Computed values

## Th$_{4}$O$_{4}$SeS$_{3}$ (I4mm)
DFT-PBEsol results
CBM effective mass: 0.46 m_e

## BaSnF4 (P4/nmm)
r2SCAN+D3(BJ) results
volume: 17.0 Å³/atom